Calculations on PdSn5 (Fmmm) with DFT-LDA yield a density of states within about 0.4 eV of the Fermi level of 0.424 states/eV per atom.
With r2SCAN meta-GGA, we obtain for neutral interstitial boron in Ti2InN (R3m) (28-atom cell) a density of states within about 0.4 eV of the Fermi level of 0.496 states/eV per atom.
Calculations on Ba2La2Si3Ge (Cm) with DFT (PBEsol) yield a density of states within about 0.4 eV of the Fermi level of 0.669 states/eV per atom and an energy of mixing from BaLaSi2 and BaLaGe2 in the Cmcm structure of 3.649 meV/atom.
Calculations on a tin dopant on a gallium site (site 2 of 2) in ZnGa4Al5 (P-1) (1 in 20) with HSE12s yield a density of states within about 0.4 eV of the Fermi level of 0.326 states/eV per atom.
With DFT (PBEsol), we obtain for a molybdenum dopant on an iron site (next to 4 Al and 10 Fe) in triiron aluminide (Fe3Al) (P4/mmm) (1 in 24) a density of states within about 0.4 eV of the Fermi level of 1.124 states/eV per atom, a spin polarisation near the Fermi level of 6.61 %, a net spin moment of the cell of 31.93 μB and a largest spin moment on one atom of 2.163 μB.
Calculations on a neutral Cu vacancy (5-fold site) in Sr2MgCu3As4 (P-4m2) (40-atom cell) with r2SCAN meta-GGA yield a density of states within about 0.4 eV of the Fermi level of 0.209 states/eV per atom.
With DFT (PBEsol), we obtain for IrIn2 (Fm-3m) a density of states within about 0.4 eV of the Fermi level of 0.477 states/eV per atom, a shear modulus (Hill average) of 34.84 GPa, a Young's modulus (Hill average) of 95.33 GPa, an elastic constant C11 of 165.3 GPa, an elastic constant C12 of 98.28 GPa and an elastic constant C44 of 35.76 GPa.
Calculations on a neutral aluminum antisite on the tantalum site in Ta2CoAl3 (R-3m) (24-atom cell) with AM05 yield a density of states within about 0.4 eV of the Fermi level of 0.667 states/eV per atom.
Calculations on Ba4Sr4Ca5 (P-1) with optPBE-vdW yield a density of states within about 0.4 eV of the Fermi level of 1.592 states/eV per atom.
Calculations on a bismuth dopant on a germanium site (site 3 of 3) in Sr2PtCu3Ge4 (C222) (1 in 12) with r2SCAN meta-GGA yield a density of states within about 0.4 eV of the Fermi level of 0.401 states/eV per atom.
With DFT-LDA, we obtain for a neutral hydrogen vacancy defect in Ca5Ge3H (I4/mcm) (36-atom cell) a density of states within about 0.4 eV of the Fermi level of 0.491 states/eV per atom.
Calculations on a neutral carbon antisite on the boron site in UB2C (Pmma) (32-atom cell) with r2SCAN meta-GGA yield a density of states within about 0.4 eV of the Fermi level of 0.973 states/eV per atom.
Calculations on a tantalum dopant on a titanium site in ZrTiSe4 (P2/m) (1 in 4) with vdW-DF-C09 yield a density of states within about 0.4 eV of the Fermi level of 0.364 states/eV per atom.
Calculations on a neutral scandium vacancy defect (8-fold site) in Sc5Ir3 (P63/mcm) (32-atom cell) with DFT (PBEsol) yield a density of states within about 0.4 eV of the Fermi level of 0.741 states/eV per atom.
With rev-vdW-DF2, we obtain for a neutral platinum vacancy defect in Hf2V3Pt (R-3m) (24-atom cell) a density of states within about 0.4 eV of the Fermi level of 1.095 states/eV per atom.
Calculations on a neutral iridium vacancy defect (site 3 of 3) in MnIr7 (I4/mmm) (32-atom cell) with DFT (PBEsol) yield a density of states within about 0.4 eV of the Fermi level of 0.956 states/eV per atom, a net spin moment of the cell of 0.000 μB and a largest spin moment on one atom of 2.947 μB.